Computed values

Mg2AlTaN4 [Pc] by DFT-r2SCAN -> net magnetic moment μ 0.00 μB per atom